DFT results

- HfSnO₃ (space group #160): r²SCAN hole effective mass (harmonic mean over directions) 0.968 mₑ, highest Γ-point phonon frequency of the simulation cell 798.2 cm⁻¹
- AuCa₂O₂Cl (space group #166): r²SCAN (remark: doubtful) hole effective mass (harmonic mean over directions) 7.508 mₑ
- Ag₂Cs₄PAs (space group #38): r²SCAN hole effective mass (harmonic mean over directions) 1.182 mₑ
- ordered LiTe₀.₂₅S₀.₇₅ (space group #1): r2SCAN+D3(BJ)-ATM hole effective mass (harmonic mean over directions) 0.867 mₑ
- Rb2LuGaBrCl5 (space group P1): HSE06 hole effective mass (harmonic mean over directions) 0.851 mₑ, VRH shear modulus G 5.19 GPa, Hill Young's modulus E_H 14.13 GPa, highest Γ-point phonon frequency of the simulation cell 262.6 cm⁻¹, Poisson's ratio ν_H in the Hill approximation 0.361, polycrystalline longitudinal sound velocity 2.661 km/s
- LiRb₂TeH (space group #123): r²SCAN hole effective mass (harmonic mean over directions) 0.642 mₑ
- InYSe₂ (space group #160): r²SCAN hole effective mass (harmonic mean over directions) 0.255 mₑ
- LiFeTi2O6 (space group R3): PBEsol (remark: not the ground state) hole effective mass (harmonic mean over directions) 2.323 mₑ, VRH shear modulus G 72.04 GPa, Hill Young's modulus E_H 187.3 GPa, elastic modulus C11 290.4 GPa, elastic modulus C12 129.3 GPa, elastic modulus C13 82.84 GPa
- Sc₄Se₃SCl₄ (space group #42): r2SCAN+rVV10 (remark: doubtful) hole effective mass (harmonic mean over directions) 0.606 mₑ
- CaSc2ZrO6 (space group R-3): PBEsol (remark: doubtful) hole effective mass (harmonic mean over directions) 1.168 mₑ
- MoK₂OF₅ (space group #107): r2SCAN+D3(BJ)-ATM (remark: doubtful) hole effective mass (harmonic mean over directions) 7.103 mₑ
- TiGe₂C₃ (space group #186): PBEsol hole effective mass (harmonic mean over directions) 0.566 mₑ, VRH shear modulus G 87.87 GPa, Hill Young's modulus E_H 225.9 GPa, elastic modulus C11 343.8 GPa, elastic modulus C12 103.7 GPa